DFT results

At the HISS + transition-state theory with r2SCAN prefactors level, an O vacancy in amorphous InGaZnO4 of low density (4.75 g/cm³) (168-atom sample no. 6) (remark: a learned potential made the glass; not checked against measurements) shows an Ea from an Arrhenius fit of the defect diffusivity over 100–400 °C, charge state +2 of 2.05 eV and a log10 of the pre-exponential factor of the diffusion coefficient in cm²/s, q = +2, from 100 to 400 °C of -0.7.